Simulation summary

crystal  system  method  remark  result
freestanding (001)-oriented Hf<sub>0.5</sub>Zr<sub>0.5</sub>O<sub>2</sub> thin film 2 cation layers thick, cut from the ferroelectric orthorhombic Pca2_1 phase  polarization along the c axis, alternating Hf/Zr layers, OH⁻ added to the positive side and H⁺ to the negative side, 1 of each per 26 Å² surface cell  one-shot HSE06 on r²SCAN+rVV10 orbitals and geometries  not checked against measurements  energy of the crystal that it was cut from relative to the bulk monoclinic (P21/c) phase 66.7 meV per cation
freestanding (111)-oriented HfO<sub>2</sub> thin film 8 cation layers thick, cut from the ferroelectric orthorhombic Pca2_1 phase  polar c axis, bare surfaces  r²SCAN on r²SCAN+rVV10 geometries  not checked against measurements  energy of the crystal that it was cut from relative to the bulk monoclinic (P21/c) phase 61.7 meV per cation; vacuum level at the polarization's positive face minus that at its negative face -3.68 eV
freestanding (011)-oriented ZrO<sub>2</sub> thin film 8 cation layers thick, cut from the ferroelectric orthorhombic Pca2_1 phase  P ∥ c, 3 HCl(ads) per face, 38 Å² cell  r²SCAN on r²SCAN+rVV10 geometries  not checked against measurements  energy of the crystal that it was cut from relative to the bulk monoclinic (P21/c) phase 50.0 meV per cation